Calculated properties

TaMo2S5Te (P3m1) / rev-vdW-DF2 / formation energy: -0.93 eV/atom
Sc2Mo2BC2 (P1) / PBEsol / formation energy: -0.40 eV/atom
TiNiSi2 (P4/mmm) / r²SCAN / formation energy: -0.48 eV/atom
Au5Ag4Bi (P3m1) / PET-OMAD-S (machine-learned potential) / formation energy: 0.17 eV/atom
PdZnIn4 (P4/mmm) / vdW-DF3-opt2 / formation energy: -0.18 eV/atom
Ag3SnF7 (R3m) / PET-MAD-S 1.6 (machine-learned potential) / formation energy: -1.89 eV/atom
NbRh (P4/mmm) / RPA@r²SCAN (remark: doubtful: it includes the strain energy of another functional's geometry) / formation energy: -0.43 eV/atom
SrAlBr6 (Fm-3m) / r²SCAN / formation energy: -1.43 eV/atom
Ta3HfO8 (I4/mmm) / r²SCAN+D3(BJ)-ATM (remark: doubtful: it includes the strain energy of another functional's geometry) / formation energy: -2.84 eV/atom
PdGeO3 (C2/m) / rev-vdW-DF2 / formation energy: -1.17 eV/atom
Nb2Rh2In (I4/mmm) / PBEsol / formation energy: -0.35 eV/atom
Mo2Ni (I4/mcm) / PBEsol / formation energy: 0.06 eV/atom
Cd2ZnS2Se (Cmc21) / MACE-MPA-0 (machine-learned potential) / formation energy: -0.69 eV/atom
ordered Ta0.5Nb2.5Co2Ni (Imm2) / PBEsol / formation energy: -0.15 eV/atom
TiRu2Al (P4/mmm) / PBEsol / formation energy: -0.72 eV/atom
NbMoCdC (P-3m1) / r²SCAN+SOC (remark: doubtful: it includes the strain energy of another functional's geometry) / formation energy: -0.20 eV/atom
LaRuCoSi2 (I-4m2) / r²SCAN / formation energy: -0.79 eV/atom
Ti3CrB4 (R-3m) / PBEsol / formation energy: -0.34 eV/atom
Y3Ni3Zn2N2 (R-3m) / r²SCAN / formation energy: -0.45 eV/atom
Cu3In2Sb (P4/mmm) / AM05 / formation energy: 0.19 eV/atom
FeCoPt6Ni6 (Cm) / MACE-MPA-0 (machine-learned potential) / formation energy: -0.03 eV/atom
Bi12ZrO20 (I23) / MS1 (remark: doubtful: it includes the strain energy of another functional's geometry) / formation energy: -1.35 eV/atom
PtNi2CuAl4 (P4mm) / r²SCAN / formation energy: -0.65 eV/atom
Co3Ni3Pd2 (Pmmm) / PET-OMat-S (machine-learned potential) / formation energy: 0.05 eV/atom
Sc2PdGa2 (P4/mbm) / SCAN (remark: doubtful: it includes the strain energy of another functional's geometry) / formation energy: -0.87 eV/atom
Ba2Pt4CuGe3 (P-4m2) / r²SCAN / formation energy: -0.73 eV/atom
MnPt3Co2 (Pmm2) / r²SCAN / formation energy: -0.22 eV/atom
Hf4Ni4TlInSb2 (I-4) / r²SCAN / formation energy: -0.59 eV/atom
HfSn2PtS8 (C2/m) / LAK (remark: doubtful: it includes the strain energy of another functional's geometry) / formation energy: -0.80 eV/atom
Mn4Co8Pb3Si (R-3m) / PBEsol / formation energy: 0.10 eV/atom
InAl2B2BiSb4 (Imm2) / HSE06 (remark: doubtful: it includes the strain energy of another functional's geometry) / formation energy: 0.18 eV/atom
LaIrGa2 (Cmcm) / PBEsol / formation energy: -0.72 eV/atom